DFT results

- CaCrO4 (I41/amd), (110) surface, 13.0 Å film: DFT (PBE) (remark: doubtful) electron affinity 5.29 eV
- InAlN2 (I-42d), (110) surface, 6.7 Å film: DFT (PBEsol) electron affinity 4.42 eV
- MgCd2Te3(11-20) surface (#156), slab thickness = 9.3 Å: DFT-LDA electron affinity 4.00 eV
- SrCuSb(11-20) surface (#194), slab thickness = 4.5 Å: DFT (PBE) electron affinity 2.75 eV
- ZnI2 (zinc(II) iodide), S_I in a sheet, 1 out of 24: DFT (PBEsol) electron affinity 5.44 eV
- Sb2Te3 (diantimony tritelluride) (#166), 2D form, 1 layer thick: HSE06 hybrid DFT electron affinity 4.09 eV
- tetragonal zirconium(IV) oxide(100) surface, slab thickness = 8.9 Å: DFT (PBE) electron affinity 2.03 eV [experiment: ZrO2 (phase not stated): electron affinity 2.5 eV]
- As2Se3 (diarsenic triselenide) (#14), 2D form, 3 layers thick: DFT-LDA electron affinity 4.33 eV
- In2TeSe (R3m), sheet, 3 layers: PBE+D4 (remark: doubtful) electron affinity 4.27 eV
- Sb2SeTe2, 2D form, +1.2% in-plane biaxial strain: HSE06 hybrid DFT electron affinity 4.54 eV
- antifluorite sodium monoxide(111) surface, slab thickness = 19.2 Å: HSE06@PBE electron affinity 1.28 eV
- CuTaS3(001) surface (#62), slab thickness = 17.5 Å: DFT (PBEsol) electron affinity 5.22 eV
- Sr3P4(010) surface (#43), slab thickness = 4.3 Å: r2SCAN meta-GGA electron affinity 1.67 eV
- Pb2TiSnO6 (Amm2), (010) surface, 16.0 Å film: DFT-LDA electron affinity 3.74 eV
- zircon (ZrSiO4), (110) surface, slab thickness = 9.3 Å: DFT-LDA electron affinity 3.72 eV
- HgTe (mercury(II) telluride) (#216), (110) surface, slab thickness = 9.2 Å: DFT (PBE) electron affinity 4.17 eV [experiment: HgTe (F-43m): electron affinity 5.5 eV]